Simulation summary

Formula & Symmetry & Method & Result \\
\hline
Li$_{2}$CaRuCl$_{8}$ & P-1, triclinic & r2SCAN+rVV10 & mean Bader basin volume (Li) 3.7 Å³; mean Bader basin volume (Ca) 13.4 Å³; mean Bader basin volume (Ru) 12.5 Å³; mean Bader basin volume (Cl) 30.6 Å³ \\
Sr$_{2}$BiGeS$_{5}$ & Cmc2$_{1}$, orthorhombic & r2SCAN+rVV10 & quadrupole coupling size (Ge) 34.6 MHz; highest NQR line (Ge) 5.64 MHz \\
GaAtBr & P1 & r2SCAN+rVV10 & electrons per atom (filled shells, Ga 4s) 1.1; band centre from the valence band top (filled shells, Ga 4s) -6.09 eV; electrons per atom (filled shells, Ga 4p) 1.7; electrons per atom (filled shells, At 6p) 5.1; band centre from the valence band top (filled shells, At 6p) -1.50 eV; electrons per atom (filled shells, Br 4p) 5.3 \\
BaGd$_{2}$Te$_{4}$ & Pnma, orthorhombic & r2SCAN+rVV10 & distance to the next valence band of its spin 0.07 eV \\
scheelite-type DyVO$_{4}$ & - & r²SCAN & distance to the next valence band 0.00 eV \\
Ba$_{2}$VCl$_{6}$ & P2$_{1}$/c, monoclinic & r2SCAN+U+rVV10 & Neel temperature 1.0 K; mean field temperature 1.4 K; Curie Weiss temperature -1.2 K; magnon bandwidth 0.36 meV; fastest magnon speed 0.19 km/s; slowest magnon speed 0.06 km/s \\
KCoCrSe$_{3}$ & P2$_{1}$/m, monoclinic & r2SCAN shifted to the HSE06 gap & calculated onset above band gap 0.41 eV; onset of direct absorption at 10 per μm 2.22 eV; efficiency of an ideal solar cell 0.5 μm thick by direct absorption 18.6 % \\
InTi$_{4}$N$_{3}$ & P6$_{3}$/mmc, hexagonal & r²SCAN & shear modulus 144 GPa; Young's modulus 349 GPa; Poisson ratio 0.21; density 6.12 g/cm³; hydrostatic bulk modulus 203 GPa; universal anisotropy index 0.03 \\